Simulation summary

According to PBEsol + a Boltzmann size-effect model, CuAl2-type AgIn₂ (single-crystalline, specularity parameter p = 0, average over crystal orientations) (remark: not checked against measurements; its bulk resistivity comes from a calculation that missed its lab check) has an electrical resistivity at T = 295 K for a square cross-section interconnect line with 5 nm width of 28.2 uOhm cm, an electrical resistivity at T = 295 K for a square cross-section interconnect line with 10 nm width of 18.8 uOhm cm, an electrical resistivity at T = 295 K for a square cross-section interconnect line with 20 nm width of 14.0 uOhm cm and an electrical resistivity at T = 295 K for a square cross-section interconnect line with 50 nm width of 11.3 uOhm cm. At the PBEsol ΔSCF on r2SCAN+rVV10 geometries level, a surface W atom (bonded to 3 C; level with the surface's top heavy atom; one of 12 alike) of bare WC(0001), ending in W (remark: its lab check passed, but had no case like this; the slab is probably too thin, so it may be 0.4 eV off; its calibration, in a metal, may not carry over) shows an E_B(W 4f7/2) (E_F = 0, calibrated to one experimental line) of 31.35 eV. At the optB88-vdW//r2SCAN+rVV10 level, the reaction SiMe3(NMe2) → C5H14NSi* + H* (by C-H scission, on the surface's metal atoms; SiMe3(NMe2) = (dimethylamino)trimethylsilane) on bare tetragonal W2N(001), of the β-Mo2N type (1.46 nm² periodic slab model) (remark: not checked against measurements; its electronic state is in doubt; the slab has a lower form) shows an E(adsorbed products) − E(separated reactants), with the surface annealed of -2.45 eV. At the r2SCAN level, missing oxygen atom in amorphous In-Ga-Zn oxide with In, Ga and Zn in the atomic ratio 3:2:1 (sample average, E_F set to the CBM, μ = ½E(O₂)) (remark: a learned potential made the glass; not checked against measurements) shows a formation energy of the energetically most favourable site, charge +2 of 1.86 eV and a formation energy of the energetically most favourable site, charge 0 of 2.55 eV. At the HSE06 on r2SCAN geometries level, an In atom (bonded to 5 O; 3.96 Å from the defect) at an O vacancy (charge +2; the missing O was bonded to 2 In and 1 Zn; nearest metals Zn at 2.0 Å, In at 2.5 Å, In at 2.6 Å, Zn at 2.8 Å and Zn at 3.0 Å) in a-InGaZnO₄ cooled at a rate of 270 × 10¹² K/s (remark: such values missed their lab check, which had only other elements; a learned potential made the glass; includes a lasting rearrangement of the glass) shows a C_Q (e²qQ/h) of ¹¹⁵In of -305 MHz. According to r2SCAN+rVV10, a Ru atom (in C5H5Ru; bonded to 5 C, and to 3 O and Hf of the surface) of the adsorbed product of the step O-H* + RuCp2 → O-Ru(C5H5)* + CpH on hydroxylated m-HfO₂(1̄11) with terminal and bridging OH coverages of 2.3 and 2.3 nm⁻² (at a coverage of 0.76/nm²) (remark: the product may have lower forms) has a shortest Ru–C bond length of 2.13 Å, a d_max(Ru–C) of 2.15 Å, a shortest Ru–O bond length to the surface of 2.10 Å, a maximum Ru–O bond distance to the substrate of 2.24 Å, a distance from adsorbate Ru to the bonded surface Hf atom of 2.83 Å and a height h above the top non-H atom of the adsorbate-free slab of 0.2 Å. At the rev-vdW-DF2 level, the reaction cyclo[C(CH2CH3)CH2CHCHCHCH]* → PhEt* + H* on Ru(10-11) (PhEt: ethylbenzene) (remark: this method missed its lab check) shows an activation barrier relative to the adsorbed reactant of 0.27 eV. At the PBE0-D3(BJ)/SMD//B3LYP-D4 level, the aqueous reaction HF + Sn(OH)2(CH3)(OSn(OH)3) → Sn(OH)3(CH3) + SnF(OH)3 (undissociated molecules at 1 mol/L in pure water, no explicit solvent) (remark: checked against only a few measurements; the continuum hydrates HF too weakly) shows a ΔG of reaction (25 °C) of -28.5 kJ mol⁻¹. At the HSE06 on r2SCAN geometries level, an O atom (bonded to 2 In and 2 Zn; 3.85 Å from the defect) at interstitial H (charge +1; as a hydroxyl; nearest metals Zn at 2.4 Å, In at 2.7 Å, Ga at 2.8 Å, In at 2.8 Å and Zn at 3.0 Å) in amorphous multicomponent oxide with In, Ga and Zn cations in a mole ratio of 5:1:3 (remark: such values missed their lab check; a learned potential made the glass) shows a ¹⁷O quadrupole coupling constant (C_Q) of 2.03 MHz. At the HSE06-D3(BJ)//r2SCAN+rVV10 level, the reaction O-[C3H9Si]* + MoOCl4 → O-MoOCl3* + [C3H9Si]Cl at a full inhibitor layer of (dimethylamino)trimethylsilane (bound by SiMe3(NMe2) + H* → SiC3H9* + C2H7N; 2.8 per nm²), less one molecule per cell, on amorphous SiO₂ with 4.1×10¹⁴ OH/cm² (1.45 nm² periodic slab model) (remark: not checked against measurements; one patch of a glass that a learned potential made; the slab has a lower form) shows an energy change of reaction from isolated reactants to adsorbed products of -0.34 eV and an overall energy change of reaction from isolated reactants to isolated products of -0.07 eV. According to one-shot HSE06 on r2SCAN+rVV10 orbitals and geometries, a freestanding anatase (I41/amd) TiO₂ (001) slab with 6 cation layers (2×2 cell, with 3 × (O replaced by 2 F) on each face per 57 Å² cell) (remark: this method missed its lab check; the k-mesh can miss a band edge) has an ionisation energy I from bulk E_v (mean of top and bottom faces) of 9.67 eV. At the HSE06 level, a pair made of interstitial hydrogen and an oxygen self-interstitial in A-lanthanum oxide (charge 0, spin 1/2, about Cs symmetry, nucleus: La with 7 O at 2.30 to 3.00 Å and 1 H at 2.70 Å, 2.54 Å from the atom with the most spin, mean of 2 alike) (remark: this charge is never the stable one; the isotropic part lacks core polarization) shows a smallest-magnitude principal value of the ¹³⁹La hyperfine tensor of -23.3 MHz, a middle eigenvalue of the ¹³⁹La hyperfine interaction tensor (ordered by absolute value) of -24.5 MHz and a ¹³⁹La A-tensor principal component (largest in magnitude) of -26.5 MHz.